Simulation summary

| crystal | space group | case | theory | remark | result |
|---|---|---|---|---|---|
| CoSi2 | Fm-3m, no. 225 | In in an interstitial position (In_i) | r²SCAN | - | relaxation volume (192-site supercell) 20.4 Å³; distance from the defect atom to the nearest Si atom 2.57 Å; Bader charge of the In defect atom 0.69 e |
| beta-Si3N4 | - | O-P pair (O_N–P_Si), global-minimum configuration found for each charge state | DD-r2SCAN | not checked against measurements | relaxation volume (charge 0) 0.0 Å³; slope of the formation energy with tensile biaxial strain in the (001) plane (charge 0) -114 meV/%; slope of the formation energy with tensile strain under uniaxial stress along [100] (charge 0, minimum over orientations) -67 meV/%; slope of the formation energy with tensile strain under uniaxial stress along [100] (charge 0, maximum over orientations) 16 meV/% |
| MoP | P-6m2, no. 187 | H trapped at a vacancy of P, hydrogen with 3 Mo and 1 P in its coordination shell | r²SCAN | rough, from a coarse k-mesh | relaxation volume -5.3 Å³ |
| anatase (TiO2) | - | In in an interstitial position (In_i), in the energetically most favorable arrangement on its migration route | r²SCAN | not checked against measurements | relaxation volume (charge +3, Fermi level at the valence band top) 25.1 Å³; relaxation volume (charge +3, Fermi level at the conduction band bottom) 23.5 Å³ |
| HfSiO4 | I41/amd, no. 141 | B in an interstitial position (B_i), in the energetically most favorable arrangement on its migration route | HSE | a rival form or path lies close; not checked against measurements | relaxation volume (charge -1, Fermi level at the valence band top) 13.0 Å³; relaxation volume (charge -1, Fermi level at the conduction band bottom) 9.1 Å³ |
| MgO | Fm-3m, no. 225 | N in an interstitial position (N_i), in the energetically most favorable arrangement on its migration route | GGA-PBEsol | not checked against measurements | relaxation volume (charge +1, Fermi level at the valence band top) 15.0 Å³; relaxation volume (charge +1, Fermi level at the conduction band bottom) 24.8 Å³ |
| Al3Sc | Pm-3m | Sb on Sc's site | r²SCAN | - | relaxation volume (216-site supercell) 10.5 Å³; distance from the defect atom to the nearest Al atom 2.92 Å; Bader charge of the Sb defect atom -1.09 e |
| HfSi | Pnma, no. 62 | Si vacancy (V_Si) | r²SCAN | - | relaxation volume (96-site supercell) -3.0 Å³ |
| osbornite (TiN) | - | Au incorporated on the Ti sublattice (Au_Ti) | r²SCAN | not checked against measurements | relaxation volume 7.8 Å³; slope of the formation energy with tensile biaxial strain in the (001) plane (minimum over orientations) -228 meV/%; slope of the formation energy with tensile biaxial strain in the (001) plane (maximum over orientations) -220 meV/%; slope of the formation energy with tensile strain under uniaxial stress along [100] (minimum over orientations) -96 meV/%; slope of the formation energy with tensile strain under uniaxial stress along [100] (maximum over orientations) -90 meV/% |
| BN | F-43m | vanadium (V, which isn't a vacancy) on B's site, in its lowest form at each charge | r²SCAN | not checked against measurements | relaxation volume (charge 0) 11.0 Å³; slope of the formation energy with tensile biaxial strain in the (001) plane (charge 0) -424 meV/%; slope of the formation energy with tensile strain under uniaxial stress along [110] (charge 0) -213 meV/% |
| ordered Hf0.5Zr0.5O2 | Pc, no. 7 | Co in an interstitial position (Co_i), ordered alloy, at the energy minimum of the migration path | r²SCAN | a rival form or path lies close; not checked against measurements | relaxation volume (charge 0) 8.8 Å³ |
| B2 AlRu | Pm-3m, no. 221 | Mn incorporated on the Ru sublattice (Mn_Ru) | RPBE | not checked against measurements | relaxation volume 1.0 Å³; local moment on the solute 3.1 μB; change in the total moment from the defect 2.6 μB; slope of the formation energy with tensile biaxial strain in the (001) plane -12 meV/%; slope of the formation energy with tensile strain under uniaxial stress along [100] -4 meV/% |
| monoclinic Ga2O3 | - | C-C pair (C_O–C_O), global-minimum configuration found for each charge state | HSE | not checked against measurements | relaxation volume (charge +2, Fermi level at the valence band top) 8.9 Å³; relaxation volume (charge +2, Fermi level at the conduction band bottom) 23.7 Å³; slope of the formation energy with tensile biaxial strain in the (001) plane (charge +2, Fermi level at the valence band top) -59 meV/%; slope of the formation energy with tensile strain under uniaxial stress along [100] (charge +2, Fermi level at the valence band top) 57 meV/% |
| α-quartz SiO2 | P3221, no. 154 | Be incorporated on the Si sublattice (Be_Si), global-minimum configuration found for each charge state | HSE | not checked against measurements | relaxation volume (charge -1, Fermi level at the valence band top) 5.6 Å³; relaxation volume (charge -1, Fermi level at the conduction band bottom) -11.2 Å³ |
| 4H-SiC | P63mc | O on C's site next to interstitial H, in its lowest form at each charge | r²SCAN | the pair may not be bound; not checked against measurements | relaxation volume (charge +3, Fermi level at the valence band top) 1.7 Å³; relaxation volume (charge +3, Fermi level at the conduction band bottom) 2.7 Å³; slope of the formation energy with tensile biaxial strain in the (001) plane (charge +3, Fermi level at the valence band top) -134 meV/%; slope of the formation energy with tensile strain under uniaxial stress along [100] (charge +3, Fermi level at the valence band top, minimum over orientations) -85 meV/%; slope of the formation energy with tensile strain under uniaxial stress along [100] (charge +3, Fermi level at the valence band top, maximum over orientations) -32 meV/% |
| rutile GeO2 | P42/mnm, no. 136 | Si-vacancy pair (Si_Ge–V_Ge), in the energetically most favorable arrangement on its migration route | HSE | a rival form or path lies close; not checked against measurements | relaxation volume (charge -4, Fermi level at the valence band top) 6.4 Å³; relaxation volume (charge -4, Fermi level at the conduction band bottom) -27.4 Å³ |
| alpha-Al2O3 | R-3c | Be on Al's site, in its lowest form at each charge | HSE | not checked against measurements | relaxation volume (charge -1, Fermi level at the valence band top) -0.3 Å³; relaxation volume (charge -1, Fermi level at the conduction band bottom) -8.5 Å³; slope of the formation energy with tensile biaxial strain in the (001) plane (charge -1, Fermi level at the valence band top) -18 meV/%; slope of the formation energy with tensile strain under uniaxial stress along [100] (charge -1, Fermi level at the valence band top) -6 meV/% |
| NbSi2 | P6222 | P on Si's site | r²SCAN | - | relaxation volume (243-site supercell) -1.3 Å³; distance from the defect atom to the nearest Nb atom 2.57 Å; Bader charge of the P defect atom -1.01 e |
| monoclinic ZrO2 | P21/c, no. 14 | Fe incorporated on the Zr sublattice (Fe_Zr), global-minimum configuration found for each charge state | DD-r2SCAN | not checked against measurements | relaxation volume (charge -2, Fermi level at the valence band top) 3.7 Å³; relaxation volume (charge -2, Fermi level at the conduction band bottom) 3.1 Å³ |
| diamond cubic Si | Fd-3m, no. 227 | Os on a lattice site (Os_Si), global-minimum configuration found for each charge state | r²SCAN | - | relaxation volume (charge 0) -1.8 Å³; slope of the formation energy with tensile biaxial strain in the (001) plane (charge 0) 13 meV/%; slope of the formation energy with tensile strain under uniaxial stress along [110] (charge 0) 6 meV/% |
| wurtzite GaN | P63mc | vacancy of Ga next to interstitial H, in its lowest form at each charge | DD-r2SCAN | the spin is unsure; not checked against measurements | relaxation volume (charge 0) 3.0 Å³; slope of the formation energy with tensile biaxial strain in the (001) plane (charge 0) -60 meV/%; slope of the formation energy with tensile strain under uniaxial stress along [100] (charge 0, minimum over orientations) -23 meV/%; slope of the formation energy with tensile strain under uniaxial stress along [100] (charge 0, maximum over orientations) -14 meV/% |
| Ni2Si | Pnma, no. 62 | P incorporated on the Si sublattice (P_Si) | r²SCAN | - | relaxation volume (192-site supercell) 0.3 Å³; distance from the defect atom to the nearest Ni atom 2.22 Å; displacement of the P defect atom from the center of its site 0.10 Å; Bader charge of the P defect atom -0.35 e |
| Cu | Fm-3m | P on Cu's site | GGA-PBEsol | this method missed its lab check | relaxation volume 1.0 Å³; slope of the formation energy with tensile biaxial strain in the (111) plane -13 meV/%; slope of the formation energy with tensile strain under uniaxial stress along [100] -2 meV/% |
| zinc-blende SiGe | F-43m | interstitial Pd, an ordered alloy, in the lowest form on its migration path | GGA-PBEsol | not checked against measurements | relaxation volume (charge 0) 9.8 Å³ |